Computed values

| compound | symmetry | case | method | result | experiment |
|---|---|---|---|---|---|
| Fe₄H | I-42m, #121 | transition: Curie | PBE force theorem, Monte Carlo | TC from force-theorem Jij 1605 K | - |
| NaTaSe₂ | P6₃/mmc, #194 | - | DFT (r2SCAN) | formation energy per atom -1.10 eV per atom | - |
| CdAl₂S₄ | P-42c, #112 | - | DFT (r2SCAN) | computed Eg (direct) 3.25 eV | CdAl2S4 (tetragonal, I-4): band gap = 4.2 eV (approximate) |
| NaMn2AsTe | P4mm | - | hybrid DFT (HSE06) | computed Eg (direct) 1.75 eV; calculated density 3.98 g/cc | - |
| YTcN₃ | R3c, #161 | - | DFT (r2SCAN) | volume per atom 12.0 A^3/atom | - |
| La₂CI₂ | P2/m, #10 | - | r2SCAN+rVV10 | volume per atom 33.8 A^3/atom | - |
| ZrTiBr | P-3m1 | - | rev-vdW-DF2 | computed band-gap energy 0.00 eV | - |
| CsCl₂ | I4/mmm, #139 | - | r2SCAN+rVV10 | volume per atom 37.1 A^3/atom | - |
| LiTaWO₆ | Ima2, #46 | - | DFT (PBE) | magnetic moment per atom 0.00 μ_B/atom | - |
| CsSb₂Se₄ | P-1, #2 | - | DFT (r2SCAN) | volume per atom 33.0 A^3/atom | - |
| Zr₂CoS | P2₁/m, #11 | spin polarization neglected | DFT (r2SCAN) | formation energy per atom -0.95 eV per atom | - |
| beta-LiPb | - | - | DFT (PBE) | formation energy per atom -0.28 eV per atom | formation enthalpy = -0.317 eV/atom (β-brass type, 298 K) |